DFT results

r2SCAN+rVV10 with HSE06 band edges predicts that R-3m CuGaO2(01-12) on F-43m AgI(100), fit 2 has a barrier height for holes going from the film to the substrate of -0.490 eV and a barrier height for electrons going from the substrate to the film of -0.325 eV.
r2SCAN+rVV10 with HSE06 band edges gives the YNbO4(22-1)/CaMg2As2(0001) heterointerface, lattice match 2 a barrier height for holes going from the film to the substrate of -3.79 eV and a barrier height for electrons going from the substrate to the film of -0.448 eV.
r2SCAN+rVV10 with HSE06 band edges gives the VS4(010)/Zn2V2O7(110) heterointerface a barrier height for holes going from the film to the substrate of 2.61 eV and a barrier height for electrons going from the substrate to the film of 0.720 eV.
r2SCAN+rVV10 with HSE06 band edges predicts that P21/m HfS3(001) on P21/c SrBiO3(10-1) has a barrier height for holes going from the film to the substrate of -0.520 eV and a barrier height for electrons going from the substrate to the film of 0.328 eV.
r2SCAN+rVV10 with HSE06 band edges gives the Au2O3(010)/OsP2(001) heterointerface a barrier height for holes going from the film to the substrate of -1.09 eV and a barrier height for electrons going from the substrate to the film of 0.0302 eV.
r2SCAN+rVV10 with HSE06 band edges predicts that the AlInAs2(112) [zincblende (110)]/Sc2O3(110) heterointerface has a barrier height for holes going from the film to the substrate of 3.11 eV and a barrier height for electrons going from the substrate to the film of -1.18 eV.
r2SCAN+rVV10 with HSE06 band edges gives the SrSiO3(10-1)/Zr2N2S(10-10) heterointerface a barrier height for holes going from the film to the substrate of -3.29 eV and a barrier height for electrons going from the substrate to the film of 1.74 eV.
r2SCAN+rVV10 with HSE06 band edges gives the LiNbO3(11-20)/MgF2(100) heterointerface a barrier height for holes going from the film to the substrate of 2.01 eV and a barrier height for electrons going from the substrate to the film of -2.59 eV.
r2SCAN+rVV10 with HSE06 band edges predicts that the GaSe(0001) (P6_3/mmc)/WS2(0001) heterointerface has a barrier height for holes going from the film to the substrate of 0.0460 eV and a barrier height for electrons going from the substrate to the film of 0.336 eV.
r2SCAN+rVV10 with HSE06 band edges gives the FeF2(001)/BeO2H2(001) heterointerface a barrier height for holes going from the film to the substrate of 2.36 eV and a barrier height for electrons going from the substrate to the film of -1.54 eV.
r2SCAN+rVV10 with HSE06 band edges predicts that F-43m GaAs(110) on P-4m2 InGaSb2(100) [zincblende (110)] has a barrier height for holes going from the film to the substrate of -0.231 eV and a barrier height for electrons going from the substrate to the film of 0.963 eV.
r2SCAN+rVV10 with HSE06 band edges gives the trigonal La2O3(01-11)/NaErS2(10-11) heterointerface, lattice match 3 (remark: 4f levels left out) a barrier height for holes going from the film to the substrate of -1.91 eV and a barrier height for electrons going from the substrate to the film of 0.229 eV.
r2SCAN+rVV10 with HSE06 band edges predicts that the TeO2(100)/BaTe(100) heterointerface has a barrier height for holes going from the film to the substrate of -1.95 eV and a barrier height for electrons going from the substrate to the film of 0.132 eV.
r2SCAN+rVV10 with HSE06 band edges gives the PrAlO3(10-14)/CuGaS2(110) heterointerface, lattice match 2 (remark: 4f levels left out) a barrier height for holes going from the film to the substrate of -2.96 eV and a barrier height for electrons going from the substrate to the film of 0.301 eV.
r2SCAN+rVV10 with HSE06 band edges predicts that the CaMoO4(001)/ZnP2(001) heterointerface has a barrier height for holes going from the film to the substrate of -3.68 eV and a barrier height for electrons going from the substrate to the film of -0.982 eV.
r2SCAN+rVV10 with HSE06 band edges gives the CsCl(110)/MgTe2O5(110) heterointerface a barrier height for holes going from the film to the substrate of -1.75 eV and a barrier height for electrons going from the substrate to the film of 1.57 eV.